Relaxed structures from a DFT study of Pt on Ga's site in InGaAs2 (P-4m2)

They can include metastable forms and reference structures, such as a clean host or a free molecule. Learned potentials proposed many of the starting structures, and made any amorphous part.

A periodic cell (As128Ga63In64Pt, charge +1, net moment 2 μB), relaxed in r2SCAN:
256
Lattice="-16.6122 0 11.8448 16.6122 0 11.8448 0 16.6122 -11.8448" pbc="T T T"
As -0.01 14.514 -10.244
As 2.077 16.592 -7.641
As -2.099 16.603 -7.523
In 0.001 8.299 -5.917
In -0.007 12.45 -5.925
In -4.171 16.606 -5.913
As 0.005 6.223 -4.31
As -4.156 10.381 -4.325
As -0.002 10.378 -4.322
As 4.154 10.378 -4.322
As -8.315 14.541 -4.313
As -4.16 14.529 -4.323
As 0.008 14.544 -4.35
As 4.144 14.543 -4.35
As 8.311 14.529 -4.323
Ga -6.23 10.383 -2.961
Ga -2.08 10.387 -2.965
Ga 2.076 10.387 -2.964
Ga -6.235 14.533 -2.957
Ga -2.075 14.547 -2.976
Ga 2.076 14.542 -2.975
Ga 6.227 14.546 -2.976
Ga 10.386 14.533 -2.957
Ga -2.067 6.228 -2.947
Ga 2.076 6.224 -2.939
Ga -10.393 14.536 -2.947
As -2.084 8.312 -1.599
As 2.076 8.311 -1.595
As -6.228 12.457 -1.597
As -2.072 12.468 -1.61
As 2.076 12.466 -1.607
As 6.224 12.468 -1.61
In -4.163 4.16 0.003
In -4.158 8.312 0.002
In -0.007 8.323 -0.009
In 4.159 8.324 -0.01
In 8.31 8.312 0.002
In -8.302 12.454 0.002
In -4.148 12.465 -0.005
In 0 12.468 -0.007
In 4.152 12.468 -0.007
In 8.3 12.465 -0.005
In 12.454 12.454 0.002
In -8.298 16.606 0.003
In 12.45 16.607 0.003
In 0.002 0.01 0.051
In 0.004 4.143 0.052
In 4.148 4.143 0.053
As -4.197 2.077 1.59
As -8.315 6.227 1.595
As -4.163 6.235 1.599
As 8.315 6.235 1.599
As -0.009 6.251 1.601
As 4.161 6.252 1.601
As -12.459 10.372 1.598
As -8.308 10.377 1.598
As -4.152 10.389 1.598
As -0.002 10.393 1.597
As 4.154 10.393 1.597
As 8.304 10.389 1.598
As 12.46 10.377 1.598
As -12.451 14.514 1.601
As -8.298 14.53 1.599
As -4.145 14.539 1.596
As 0.002 14.542 1.595
As 4.15 14.542 1.595
As 8.297 14.539 1.595
As 12.45 14.531 1.599
As -0.022 2.076 1.717
As 4.175 2.075 1.718
Ga 2.076 6.306 2.94
Ga -14.536 14.459 2.938
Ga -2.155 2.076 2.983
Pt 2.076 2.077 2.96
Ga -6.241 6.23 2.96
Ga -2.09 6.241 2.961
Ga 6.241 6.241 2.961
Ga -10.382 10.373 2.962
Ga -6.23 10.383 2.961
Ga -2.078 10.392 2.962
Ga 2.076 10.412 2.954
Ga 6.23 10.392 2.962
Ga 10.382 10.383 2.961
Ga -10.371 14.523 2.962
Ga -6.22 14.535 2.961
Ga -2.072 14.541 2.962
Ga 2.076 14.548 2.958
Ga 6.224 14.541 2.961
Ga 10.372 14.535 2.96
Ga 14.523 14.523 2.961
As 2.075 4.174 4.205
As -6.241 4.154 4.325
As -2.099 4.161 4.321
As 6.251 4.162 4.322
As -10.386 8.298 4.327
As -6.237 8.305 4.325
As -2.082 8.315 4.323
As 2.076 8.349 4.332
As 6.234 8.315 4.323
As 10.388 8.305 4.324
As -14.536 12.417 4.332
As -10.377 12.45 4.324
As 14.529 12.45 4.324
As -6.224 12.46 4.324
As -2.074 12.467 4.327
As 2.076 12.477 4.327
As 6.226 12.467 4.327
As 10.376 12.46 4.324
As -10.361 16.604 4.322
In -8.316 0.001 5.93
In 0.009 0.005 5.87
In 4.143 0.006 5.871
In -12.463 4.149 5.931
In 4.142 4.15 5.871
In -8.316 4.153 5.929
In -4.171 4.16 5.932
In 0.009 4.15 5.871
In 8.323 4.16 5.932
In 12.468 4.153 5.929
In -12.462 8.299 5.928
In -8.312 8.301 5.927
In -4.159 8.311 5.92
In -0.007 8.316 5.919
In 4.158 8.316 5.919
In 8.311 8.311 5.92
In 12.464 8.301 5.927
In -12.453 12.45 5.919
In -8.3 12.455 5.921
In -4.148 12.464 5.927
In 0.001 12.468 5.928
In 4.151 12.468 5.927
In 8.3 12.465 5.927
In 12.452 12.455 5.921
In -8.289 16.606 5.932
As -12.465 2.077 7.536
As -8.314 2.077 7.529
As -4.158 2.077 7.518
As 0.011 2.077 7.479
As 4.141 2.078 7.48
As 8.31 2.077 7.517
As 12.465 2.077 7.53
As -12.466 6.223 7.534
As -8.316 6.225 7.532
As -4.16 6.237 7.522
As 0.007 6.223 7.496
As 4.145 6.223 7.496
As 8.311 6.237 7.522
As 12.467 6.225 7.532
As -8.305 10.381 7.52
As -4.156 10.385 7.52
As -0.002 10.388 7.522
As 4.154 10.388 7.522
As 8.308 10.385 7.52
As -4.145 14.54 7.532
As 0.005 14.543 7.535
As 4.147 14.543 7.534
Ga -14.537 2.076 8.907
Ga -10.389 2.076 8.898
Ga -6.234 2.076 8.887
Ga -2.071 2.076 8.862
Ga 2.075 2.077 8.861
Ga 6.224 2.077 8.862
Ga 10.386 2.077 8.887
Ga 14.541 2.077 8.898
Ga -10.394 6.228 8.898
Ga -6.235 6.233 8.888
Ga -2.076 6.219 8.869
Ga 2.076 6.224 8.87
Ga 6.227 6.219 8.869
Ga 10.387 6.233 8.887
Ga -10.38 10.387 8.88
Ga -6.23 10.383 8.884
Ga -2.08 10.378 8.879
Ga 2.076 10.378 8.88
Ga 6.232 10.378 8.879
Ga -2.067 14.536 8.898
Ga 2.076 14.541 8.906
As -6.225 -0.001 10.245
As -2.07 0.006 10.233
As 2.076 0.005 10.232
As 6.222 0.006 10.233
As 10.377 -0.001 10.245
As -2.07 4.147 10.233
As 2.076 4.148 10.232
As 6.222 4.147 10.233
As -6.225 4.154 10.245
As 10.377 4.154 10.245
As -10.377 8.312 10.245
As -6.228 8.308 10.247
As -2.072 8.297 10.235
As 2.076 8.299 10.238
As 6.224 8.298 10.235
As 10.38 8.308 10.247
As -6.232 12.457 10.248
As -2.084 12.453 10.246
As 2.076 12.454 10.25
As 6.236 12.453 10.246
As -10.39 0.008 10.271
As -14.536 4.141 10.287
As -10.391 4.145 10.272
As 14.542 4.145 10.272
In -4.146 0.002 11.84
In 0.003 0.003 11.837
In 4.149 0.003 11.837
In 8.297 0.002 11.839
In -8.297 4.16 11.847
In -4.145 4.152 11.84
In 0.003 4.151 11.837
In 4.149 4.15 11.836
In 8.297 4.152 11.84
In -4.149 8.301 11.84
In -0.001 8.297 11.838
In 4.152 8.297 11.838
In 8.3 8.301 11.84
In -0.007 12.442 11.835
In 4.159 12.442 11.835
In -12.463 0.009 11.896
As -8.264 2.077 13.435
As -4.135 2.077 13.44
As 0.005 2.077 13.439
As 4.147 2.077 13.439
As 8.286 2.077 13.44
As -4.145 6.227 13.44
As 0.001 6.224 13.44
As 4.15 6.224 13.44
As -0.002 10.372 13.442
Ga -10.305 2.077 14.829
Ga -6.2 2.077 14.813
Ga -2.065 2.076 14.809
Ga 2.076 2.077 14.806
Ga 6.217 2.076 14.809
Ga 10.352 2.077 14.813
Ga -6.22 6.231 14.805
Ga -2.072 6.225 14.806
Ga 2.076 6.218 14.803
Ga 6.223 6.224 14.806
Ga -2.078 10.373 14.807
Ga 2.076 10.353 14.799
As -6.219 -0.001 16.17
As -2.071 0.002 16.172
As 2.076 0.005 16.173
As 6.223 0.002 16.172
As 10.371 -0.001 16.17
As 2.076 4.148 16.173
As -6.219 4.155 16.169
As -2.071 4.151 16.172
As 6.222 4.151 16.172
As -2.074 8.298 16.172
As 2.076 8.288 16.172
In -4.145 0.001 17.775
In 0.002 0.004 17.776
In 4.15 0.004 17.776
In 0.002 4.15 17.776
As 0.004 2.077 19.381
As -2.071 0.008 22.115
As 2.076 0.01 22.133

A periodic cell (As128Ga63In64Pt, charge +1, net moment 2 μB), relaxed in HSE06:
256
Lattice="-16.6389 0 11.8529 16.6389 0 11.8529 0 16.6389 -11.8529" pbc="T T T"
As -0.012 14.535 -10.257
As 2.08 16.62 -7.648
As -2.104 16.627 -7.523
In 0.001 8.311 -5.921
In -0.007 12.47 -5.931
In -4.18 16.632 -5.915
As 0.009 14.567 -4.361
As 4.15 14.567 -4.361
As 0.006 6.232 -4.317
As -4.162 10.397 -4.332
As -0.001 10.395 -4.331
As 4.16 10.395 -4.331
As -8.33 14.565 -4.319
As -4.167 14.552 -4.33
As 8.326 14.552 -4.33
Ga -6.24 10.399 -2.963
Ga -2.083 10.405 -2.968
Ga 2.08 10.404 -2.967
Ga -6.245 14.556 -2.958
Ga -2.078 14.57 -2.98
Ga 2.08 14.566 -2.979
Ga 6.237 14.57 -2.98
Ga 10.404 14.556 -2.958
Ga -2.069 6.237 -2.946
Ga 2.08 6.236 -2.941
Ga -10.411 14.561 -2.947
As -2.087 8.326 -1.596
As 2.08 8.326 -1.592
As -6.237 12.477 -1.594
As -2.074 12.489 -1.607
As 2.08 12.487 -1.605
As 6.233 12.489 -1.607
In -4.17 4.166 0.005
In -4.165 8.326 0.002
In -0.007 8.339 -0.011
In 4.166 8.339 -0.011
In 8.324 8.326 0.002
In -8.315 12.472 0.002
In -4.154 12.485 -0.005
In 0.001 12.49 -0.008
In 4.158 12.49 -0.008
In 8.313 12.485 -0.005
In 12.474 12.472 0.002
In -8.31 16.632 0.005
In 12.469 16.632 0.005
In 0.007 0.006 0.052
In 0.007 4.154 0.052
In 4.152 4.154 0.052
As -4.199 2.08 1.588
As -8.329 6.236 1.592
As -4.171 6.246 1.596
As 8.33 6.246 1.596
As -0.012 6.264 1.597
As 4.171 6.264 1.597
As -12.478 10.387 1.593
As -8.321 10.392 1.594
As -4.159 10.407 1.594
As -0.002 10.411 1.593
As 4.161 10.411 1.593
As 8.318 10.407 1.594
As 12.48 10.392 1.594
As -12.468 14.535 1.596
As -8.309 14.552 1.596
As -4.151 14.563 1.592
As 0.002 14.566 1.591
As 4.157 14.566 1.591
As 8.31 14.563 1.592
As 12.468 14.552 1.596
As -0.019 2.08 1.722
As 4.179 2.079 1.722
Ga 2.08 6.32 2.93
Ga -14.559 14.478 2.929
Ga -2.161 2.08 2.997
Pt 2.08 2.08 2.963
Ga -6.251 6.24 2.963
Ga -2.095 6.254 2.963
Ga 6.254 6.254 2.963
Ga -10.399 10.388 2.964
Ga -6.24 10.399 2.963
Ga -2.081 10.411 2.964
Ga 2.08 10.428 2.955
Ga 6.24 10.411 2.964
Ga 10.399 10.399 2.963
Ga -10.385 14.544 2.963
Ga 14.544 14.544 2.963
Ga -6.228 14.558 2.963
Ga -2.074 14.565 2.963
Ga 2.08 14.57 2.961
Ga 6.233 14.565 2.963
Ga 10.388 14.558 2.963
As 2.08 4.178 4.205
As -6.252 4.161 4.334
As -2.104 4.171 4.33
As 6.264 4.171 4.331
As -10.403 8.31 4.335
As -6.247 8.318 4.333
As -2.087 8.33 4.331
As 6.246 8.33 4.331
As 10.406 8.318 4.333
As 2.08 8.358 4.339
As -14.559 12.44 4.338
As -10.393 12.468 4.331
As -6.232 12.48 4.333
As -2.077 12.488 4.335
As 2.08 12.496 4.335
As 6.236 12.488 4.335
As 10.392 12.48 4.333
As 14.552 12.468 4.331
As -10.375 16.627 4.331
In -8.33 0.001 5.935
In 0.006 0.008 5.875
In 4.153 0.008 5.875
In -12.483 4.156 5.936
In -8.33 4.159 5.935
In -4.18 4.167 5.938
In 0.006 4.152 5.875
In 4.153 4.152 5.875
In 8.339 4.167 5.938
In 12.49 4.159 5.935
In -12.481 8.311 5.932
In -8.326 8.313 5.932
In -4.167 8.324 5.925
In -0.007 8.329 5.922
In 4.166 8.329 5.922
In 8.326 8.324 5.925
In 12.485 8.313 5.932
In -12.473 12.47 5.922
In -8.313 12.474 5.925
In -4.154 12.485 5.932
In 0.001 12.488 5.932
In 4.158 12.488 5.932
In 8.313 12.485 5.932
In 12.472 12.474 5.925
In -8.3 16.632 5.938
As -12.484 2.08 7.538
As -8.328 2.08 7.532
As -4.166 2.08 7.519
As 0.01 2.08 7.481
As 4.149 2.08 7.481
As 8.326 2.08 7.519
As 12.487 2.08 7.532
As -12.485 6.232 7.536
As -8.33 6.234 7.534
As -4.167 6.247 7.523
As 0.009 6.231 7.492
As 4.15 6.231 7.492
As 8.326 6.247 7.523
As 12.489 6.234 7.534
As -8.318 10.397 7.52
As -4.162 10.402 7.52
As -0.001 10.404 7.522
As 4.16 10.404 7.522
As 8.321 10.402 7.52
As -4.15 14.565 7.534
As 0.006 14.566 7.536
As 4.153 14.566 7.536
Ga -14.559 2.08 8.913
Ga -10.407 2.08 8.906
Ga -6.245 2.08 8.894
Ga -2.076 2.08 8.868
Ga 2.08 2.08 8.867
Ga 6.236 2.08 8.868
Ga 10.404 2.08 8.894
Ga 14.566 2.08 8.906
Ga -10.411 6.237 8.906
Ga -6.245 6.242 8.895
Ga -2.078 6.228 8.873
Ga 2.08 6.233 8.874
Ga 6.237 6.228 8.873
Ga 10.404 6.242 8.895
Ga -10.397 10.405 8.885
Ga -6.24 10.399 8.89
Ga -2.083 10.394 8.885
Ga 2.08 10.394 8.885
Ga 6.242 10.394 8.885
Ga -2.069 14.561 8.906
Ga 2.08 14.563 8.911
As -2.073 0.006 10.244
As 2.08 0.005 10.242
As 6.232 0.006 10.244
As -2.073 4.154 10.244
As 2.08 4.155 10.242
As 6.232 4.154 10.244
As -2.074 8.309 10.246
As 2.08 8.311 10.248
As 6.234 8.309 10.246
As -10.408 0.009 10.287
As -6.235 -0.001 10.258
As 10.395 -0.001 10.258
As -14.559 4.149 10.299
As -10.408 4.15 10.288
As -6.235 4.161 10.258
As 10.395 4.161 10.258
As 14.567 4.15 10.288
As -10.392 8.326 10.257
As -6.238 8.321 10.259
As 10.397 8.321 10.259
As -6.242 12.477 10.259
As -2.087 12.472 10.257
As 2.08 12.473 10.261
As 6.247 12.472 10.257
In -4.151 0.002 11.848
In 0.004 0.003 11.844
In 4.155 0.003 11.844
In 8.31 0.002 11.848
In -4.151 4.158 11.848
In 0.004 4.156 11.844
In 4.155 4.156 11.844
In 8.31 4.158 11.848
In -4.154 8.313 11.847
In 0.001 8.309 11.845
In 4.158 8.309 11.845
In 8.313 8.313 11.847
In -0.007 12.459 11.842
In 4.166 12.459 11.842
In -12.487 0.006 11.905
In -8.31 4.166 11.858
As -8.281 2.08 13.441
As -4.143 2.08 13.444
As 0.005 2.08 13.443
As 4.155 2.08 13.443
As 8.302 2.08 13.444
As -4.151 6.236 13.445
As 0.002 6.233 13.444
As 4.157 6.233 13.444
As -0.002 10.387 13.446
Ga -6.211 2.08 14.825
Ga -2.069 2.08 14.819
Ga 2.08 2.08 14.816
Ga 6.228 2.08 14.819
Ga 10.371 2.08 14.825
Ga -6.228 6.24 14.816
Ga -2.074 6.234 14.816
Ga 2.08 6.228 14.814
Ga 6.233 6.234 14.816
Ga -2.081 10.388 14.817
Ga 2.08 10.371 14.808
Ga -10.319 2.08 14.851
As -6.228 -0.001 16.187
As -2.073 0.003 16.189
As 2.08 0.005 16.189
As 6.232 0.003 16.189
As 10.387 -0.002 16.187
As -6.228 4.161 16.187
As -2.073 4.157 16.189
As 2.08 4.155 16.189
As 6.232 4.157 16.189
As -2.077 8.31 16.188
As 2.08 8.302 16.188
In -4.149 0.001 17.788
In 0.003 0.004 17.789
In 4.156 0.004 17.789
In 0.003 4.156 17.789
As 0.005 2.08 19.391
As -2.072 0.009 22.14
As 2.08 0.011 22.152

A periodic cell (As128Ga63In64Pt, charge +1), relaxed in HSE06:
256
Lattice="-16.6389 0 11.8529 16.6389 0 11.8529 0 16.6389 -11.8529" pbc="T T T"
In 0.034 16.634 -11.786
As -0.006 14.513 -10.259
As 2.079 16.52 -7.695
As -2.084 16.619 -7.522
In 0.027 16.632 -5.975
In 4.132 16.632 -5.975
In -0.009 12.46 -5.929
In -4.17 16.633 -5.918
In 8.328 16.633 -5.918
As 0.012 14.559 -4.357
As 4.147 14.559 -4.357
As 0.003 6.232 -4.321
As -4.163 10.397 -4.334
As -0.004 10.39 -4.329
As 4.162 10.39 -4.329
As -8.333 14.568 -4.316
As -4.167 14.554 -4.332
As 8.326 14.554 -4.332
Ga 2.079 6.243 -2.95
Ga -6.24 10.399 -2.964
Ga -2.085 10.403 -2.969
Ga 2.079 10.404 -2.967
Ga -6.248 14.559 -2.958
Ga -2.079 14.569 -2.98
Ga 2.079 14.559 -2.973
Ga 6.237 14.569 -2.981
Ga 10.406 14.559 -2.958
Ga -2.064 6.234 -2.941
Ga -10.417 14.565 -2.941
As -2.09 8.327 -1.597
As 2.079 8.329 -1.595
As -6.238 12.478 -1.595
As -2.076 12.489 -1.609
As 2.079 12.485 -1.602
As 6.235 12.489 -1.609
In -4.158 4.164 0.009
In -4.166 8.326 0.002
In 8.324 8.326 0.002
In -0.009 8.351 -0.015
In 4.168 8.351 -0.015
In -8.315 12.473 0.002
In -4.154 12.486 -0.006
In -0.002 12.494 -0.008
In 4.161 12.494 -0.008
In 8.313 12.486 -0.006
In 12.473 12.473 0.002
In -8.322 16.635 0.009
In 12.481 16.635 0.009
In 0.035 4.164 0.068
In 4.124 4.164 0.068
In -12.515 16.634 0.068
As -4.136 2.08 1.599
As -8.328 6.234 1.59
As -4.169 6.246 1.597
As 8.327 6.246 1.597
As -0.006 6.286 1.595
As 4.165 6.286 1.594
As -12.478 10.378 1.592
As -8.32 10.392 1.593
As -4.16 10.407 1.593
As -0.002 10.421 1.592
As 4.161 10.421 1.592
As 8.319 10.407 1.593
As 12.479 10.392 1.593
As -12.474 14.513 1.594
As -8.312 14.553 1.597
As -4.152 14.564 1.59
As 0.001 14.571 1.589
As 4.157 14.571 1.589
As 8.311 14.564 1.59
As 12.47 14.553 1.597
As 0.097 2.079 1.713
As 4.06 2.08 1.713
Ga 2.08 6.409 2.943
Ga -14.56 14.39 2.942
Ga -6.233 2.08 2.974
Ga -2.078 2.08 3.019
Ga 6.237 2.08 3.019
Ga -6.25 6.241 2.962
Ga -2.088 6.262 2.958
Ga 6.246 6.262 2.958
Ga -10.399 10.385 2.961
Ga -6.24 10.399 2.964
Ga -2.081 10.413 2.961
Ga 6.239 10.413 2.962
Ga 10.399 10.399 2.964
Ga 2.079 10.466 2.955
Ga -10.392 14.536 2.958
Ga 14.551 14.536 2.958
Ga -6.23 14.558 2.962
Ga -2.075 14.566 2.961
Ga 2.079 14.585 2.96
Ga 6.234 14.566 2.961
Ga 10.389 14.558 2.962
Pt 2.079 2.08 3.169
As 2.08 4.279 4.159
As -6.244 4.161 4.334
As -2.084 4.179 4.331
As 6.243 4.18 4.331
As -10.402 8.309 4.333
As -6.249 8.317 4.333
As -2.087 8.333 4.331
As 6.246 8.333 4.331
As 10.408 8.317 4.333
As 2.079 8.422 4.348
As -14.56 12.377 4.348
As -10.393 12.466 4.331
As -6.231 12.481 4.333
As -2.078 12.49 4.333
As 2.079 12.522 4.337
As 6.237 12.49 4.333
As 10.39 12.481 4.333
As 14.552 12.466 4.331
As -10.396 16.619 4.331
In -8.328 0.004 5.936
In -12.481 4.154 5.935
In -8.327 4.156 5.936
In -4.17 4.165 5.935
In 0.027 4.168 5.878
In 4.132 4.168 5.878
In 8.329 4.165 5.935
In 12.486 4.156 5.936
In -12.479 8.309 5.93
In -8.328 8.311 5.934
In -4.168 8.324 5.924
In -0.009 8.339 5.924
In 4.168 8.339 5.924
In 8.327 8.324 5.924
In 12.487 8.311 5.934
In -12.471 12.46 5.924
In -8.312 12.475 5.924
In -4.152 12.488 5.934
In -0.001 12.49 5.93
In 4.16 12.49 5.93
In 8.311 12.488 5.934
In 12.471 12.475 5.924
As -12.485 2.08 7.537
As -8.334 2.08 7.539
As -4.165 2.08 7.517
As 0.02 2.08 7.467
As 4.139 2.08 7.468
As 8.324 2.08 7.517
As 12.492 2.08 7.539
As -12.484 6.232 7.532
As -8.333 6.23 7.537
As -4.167 6.245 7.521
As 0.012 6.24 7.496
As 4.147 6.24 7.496
As 8.326 6.245 7.521
As 12.491 6.23 7.537
As -8.317 10.397 7.519
As -4.163 10.402 7.519
As -0.004 10.409 7.524
As 4.162 10.409 7.524
As 8.322 10.402 7.519
As -4.148 14.568 7.537
As 0.003 14.567 7.532
As 4.155 14.567 7.532
Ga -14.56 2.08 8.913
Ga -10.416 2.08 8.916
Ga -6.248 2.08 8.895
Ga -2.071 2.08 8.86
Ga 2.079 2.08 8.867
Ga 6.23 2.08 8.86
Ga 10.406 2.08 8.895
Ga 14.575 2.08 8.916
Ga -10.417 6.234 8.912
Ga -6.248 6.24 8.895
Ga -2.079 6.23 8.873
Ga 2.079 6.24 8.88
Ga 6.238 6.23 8.873
Ga 10.406 6.24 8.895
Ga -10.395 10.403 8.884
Ga -6.24 10.399 8.889
Ga -2.085 10.395 8.884
Ga 2.079 10.395 8.886
Ga 6.244 10.395 8.884
Ga -2.064 14.565 8.911
Ga 2.079 14.555 8.903
As -2.074 0.008 10.24
As 2.079 0.005 10.241
As 6.232 0.008 10.24
As -2.074 4.152 10.24
As 2.079 4.155 10.24
As 6.232 4.152 10.24
As -2.076 8.309 10.244
As 6.235 8.31 10.244
As -10.425 0.011 10.302
As -6.243 0.002 10.262
As 10.401 0.002 10.262
As -10.425 4.149 10.302
As 14.584 4.149 10.302
As -14.56 4.161 10.283
As -6.243 4.158 10.262
As 10.401 4.158 10.262
As -10.39 8.327 10.256
As -6.238 8.321 10.258
As 2.079 8.314 10.251
As 10.396 8.321 10.258
As -6.243 12.478 10.258
As -2.09 12.471 10.256
As 2.079 12.47 10.258
As 6.249 12.471 10.256
In -4.154 0.004 11.846
In 0.002 0.006 11.842
In 4.156 0.006 11.842
In 8.312 0.004 11.846
In -4.154 4.156 11.846
In 0.002 4.154 11.842
In 4.156 4.154 11.842
In 8.312 4.156 11.846
In -4.154 8.313 11.847
In -0.002 8.304 11.845
In 4.161 8.304 11.845
In 8.313 8.313 11.847
In -0.01 12.448 11.838
In 4.168 12.448 11.838
In -8.322 4.164 11.862
As -4.168 2.08 13.446
As -0.002 2.08 13.443
As 4.161 2.08 13.443
As 8.326 2.08 13.446
As -4.152 6.234 13.443
As 0.001 6.227 13.442
As 4.157 6.227 13.442
As -0.002 10.378 13.445
As -8.345 2.08 13.452
Ga -6.247 2.08 14.827
Ga -2.082 2.08 14.818
Ga 2.079 2.08 14.816
Ga 6.241 2.08 14.818
Ga -6.23 6.241 14.815
Ga -2.075 6.232 14.814
Ga 2.079 6.214 14.813
Ga 6.234 6.232 14.814
Ga 2.079 10.333 14.808
Ga -2.081 10.385 14.814
As -6.236 -0.001 16.187
As -2.078 0.004 16.187
As 2.079 0.012 16.19
As 6.237 0.004 16.187
As 10.395 -0.001 16.187
As 2.079 4.148 16.19
As -6.236 4.161 16.187
As -2.078 4.156 16.187
As 6.237 4.156 16.187
As -2.078 8.309 16.186
As 2.079 8.277 16.19
In -4.153 0.004 17.789
In 0.001 0.006 17.787
In 4.158 0.006 17.787
In 0.001 4.154 17.787
In -0.001 8.309 17.783
As 0.004 2.08 19.39
As 2.079 -0.001 22.136
As -2.055 0.011 22.154
